Calculated properties

At the optB88-vdW//r2SCAN+rVV10 level, tris(dimethylamino)silane adsorbed on a full inhibitor layer of butanethiol (bound by BuSH → C4H9S* + ½ H2; 5.7 per nm²) on clean Ru(0001) surface (1.57 nm² surface unit cell) (remark: not checked against measurements) shows a molecular adsorption energy (negative if bound) of -0.72 eV. According to r2SCAN+rVV10, the reaction C6H4N3* + H2O → benzotriazole + OH* at a full inhibitor layer of benzotriazole (bound by benzotriazole + OH* → C6H4N3* + H2O; 4.2 per nm²) on amorphous HfO2 with 6.7 OH per nm² (1.19 nm² cell) (remark: one patch of a glass that a learned potential made) has a length of the new O-Hf bond in the product of 1.98 Å. According to rev-vdW-DF2//r2SCAN+rVV10, the reaction Hf(NMe2)4 → C8H23HfN4* + H* (by C-H scission; Hf(NMe2)4 = tetrakis(dimethylamido)hafnium) at a full inhibitor layer of butanoic acid (bound by nPrCOOH → C4H7O2* + ½ H2; 6.1 per nm²), less one molecule per cell, on clean Cu(111) surface (1.48 nm² surface unit cell) (remark: not checked against measurements; an unconfirmed saddle; the inhibitors move aside, over an unknown barrier) has a transition-state energy (relative to the separated reactants) of 2.02 eV and an activation barrier (from the adsorbed state) of 2.54 eV. At the transition-state theory on optB88-vdW//r2SCAN+rVV10 level, the reaction C2H2N3* + H2 → triazole + H* at a full inhibitor layer of 1,2,4-triazole (bound by triazole → C2H2N3* + ½ H2; 5.6 per nm²) on TiN (100), bare (1.78 nm² supercell, gas pressure 10 Pa) (remark: r2SCAN+rVV10 missed its lab check on layers' densities and losses; a higher saddle may lie on the way; the loss may only thin the layer; the top comes before the co-reactant splits) shows a log10 of the net rate per site in s⁻¹, ignoring competing reactions (150 °C) of -16.5, a log10 of the net rate per site in s⁻¹, ignoring competing reactions (250 °C) of -11.8, a log10 of the net rate per site in s⁻¹, ignoring competing reactions (350 °C) of -8.7 and a log10 of the net rate per site in s⁻¹, ignoring competing reactions (450 °C) of -6.4. At the r2SCAN+rVV10 level, the reaction Hf(OtBu)4 → C16H35HfO4* + H* (by C-H scission; Hf(OtBu)4 = tetrakis(tert-butoxo)hafnium) at a full inhibitor layer of butanethiol (bound by BuSH → C4H9S* + ½ H2; 6.1 per nm²) on clean W(110) surface (1.48 nm² surface unit cell) (remark: not checked against measurements; from a constrained structure, not a true saddle) shows a transition-state energy (relative to the separated reactants) of 5.78 eV, an activation barrier (from the adsorbed state) of 6.39 eV and a shift of the transition-state energy by the inhibitor (inhibited less uninhibited surface, each at its best site) of 8.69 eV. According to rev-vdW-DF2//r2SCAN+rVV10, the reaction Si-H* + Hf(NEtMe)4 → Si-Hf(NEtMe)3* + HNEtMe (Hf(NEtMe)4 = tetrakis(ethylmethylamido)hafnium) on α-cristobalite SiO2(101) with 4.9 Si-H per nm² (1.63 nm² cell) (remark: not checked against measurements) has a reaction energy (from the separated reactants to the adsorbed products) of 0.22 eV, a reaction energy (from the separated reactants to the separated products) of 0.45 eV and a desorption energy of the gaseous product of 0.23 eV.